DFT results

Within PBE+D3(BJ), In8As3PSb4 (#156) (remark: doubtful: it includes the strain energy of another functional's geometry) is found to have a mixing energy relative to In2PSb and In2AsSb in the P3m1 structure of -0.104 meV/atom.
In6AsP2Sb3 (#157) was studied in RPBE+D3, where its mixing energy relative to In2PSb and In2AsSb in the P3m1 structure equals -1.176 meV/atom.